Crystal & Symmetry & Functional & Lowest Γ-point phonon frequency excluding acoustic modes (imaginary reported as negative) [cm-1] \\
\hline
Au$_2$ZrHf & #47 & DFT-HSE06 & 67.85 \\